Calculated properties

r2SCAN gives Ni(OH)₃·H₂O (Pc) a density of 3.25 g/cm³, an energy above competing phases of 58 meV/atom and a cohesive energy of 3.77 eV/atom. r2SCAN+U predicts that CsFe₂O₄ (I4̄) has a density of 3.81 g/cm³ and an energy above competing phases of 145 meV/atom. r2SCAN+rVV10 predicts that Hf₃Zr₂BSb₃ (P6₃/mcm) has a density of 10.37 g/cm³, an energy above competing phases of 0 meV/atom, a cohesive energy of 5.99 eV/atom and a states at Fermi level of 0.29 per eV per atom. r2SCAN+rVV10 predicts that Zn₅Te₃S₂ (I4̄m2) has a density of 5.27 g/cm³, an energy above competing phases of 59 meV/atom and a cohesive energy of 2.86 eV/atom. r2SCAN+U predicts that BaLaNiTcO6 (P1) has a density of 6.92 g/cm³ and an energy above competing phases of 27 meV/atom. r2SCAN predicts that Zn₂MnPCl₃ (Pmm2) has a density of 3.36 g/cm³, an energy above competing phases of 69 meV/atom and a cohesive energy of 2.94 eV/atom. r2SCAN+rVV10 predicts that YCrS₃ (Pnma) has a density of 4.18 g/cm³, an energy above competing phases of 8 meV/atom and a cohesive energy of 5.20 eV/atom. r2SCAN gives Ba₂SrMoO₆ (Fm3̄m) a density of 5.79 g/cm³, an energy above competing phases of 24 meV/atom and a cohesive energy of 5.70 eV/atom.